Calculated properties

PBE+D3(BJ) gives CoVS2Se2 (P-6m2) a V/N of 17 Å3/atom.